Computed values

compound  symmetry  case  theory  remark  result
Zn8TiMg3  P3m1, no. 156  -  optB88-vdW  -  density of states within about 0.4 eV of the Fermi level 0.534 states/eV per atom
InHg2AgSe3S  Cm, no. 8  -  PET-MAD-S 1.6 (machine-learned potential)  -  volume 28 Å³ per atom
AgCu2PS4  I-42m  -  PBEsol  -  calculated widest gap near the Fermi level 1.211 eV; calculated gap between filled and empty levels 1.211 eV
Ir4La8Ba  C2/m, no. 12  -  PBEsol  -  density of states within about 0.4 eV of the Fermi level 0.918 states/eV per atom
NiNaO6I(11-20) surface  P312, no. 149  9.9 Å thick film  HSE06  -  mean distance to the nearest neighbour 1.874 Å; distance between the film's outermost nuclei 10.29 Å; shortest distance between two atoms 1.744 Å
Fe2Mg(10-10) surface  P6_3/mmc, no. 194  8.3 Å thick film  r2SCAN+rVV10  -  density of states within about 0.2 eV of the Fermi level 0.663 states/eV per atom; spin polarisation near the Fermi level -55.56 %; largest spin moment on one atom 2.999 μB
Ca2SCl2  R-3m  sheet, 3 layers  HSE06+D3  -  electron affinity 2.9 eV
Zr2PdGa  P4/mmm  -  PBEsol  -  elastic constant C33 201.1 GPa; elastic constant C44 78.89 GPa; Poisson's ratio (Hill average) 0.331
MgCr6P4  P-6m2  neutral P vacancy (9-fold site), 33-atom cell, from the pure elements  r2SCAN  doubtful: it includes the strain energy of another functional's geometry  defect formation energy 2.7 eV
ordered Cd0.875Hg0.125Se  P3m1, no. 156  neutral selenium vacancy (site 1 of 8), 48 atoms per supercell  PBEsol  -  calculated widest gap near the Fermi level 0.524 eV; calculated gap between filled and empty levels 0.524 eV
ordered Pb2CdSe2.5Te0.5(10-10) surface  P-3m1, no. 164  3.7 Å thick film  r2SCAN  -  ionization potential 5.1 eV
InBr3 (indium tribromide)  C2/m, no. 12  2D sheet, layer number N = 1  rev-vdW-DF2  -  electron affinity 4.6 eV
InAlPSb  Cm  neutral P vacancy (site 2 of 4), 32-atom cell, from the pure elements  PBEsol  -  defect formation energy 3.1 eV
TaS2 (tantalum disulphide)  R-3m, no. 166  -  HSEsol  -  density of states within about 0.4 eV of the Fermi level 0.397 states/eV per atom
Nb4GeSe8  C2/m  -  GAM  doubtful: it includes the strain energy of another functional's geometry  energy of formation -0.4 eV per atom
SrWO4 (strontium tungsten oxide)  C2/c, no. 15  aluminum at the tungsten position, 1-in-4 replacement  r2SCAN  -  net spin moment of the cell 3 μB; largest spin moment on one atom 0.590 μB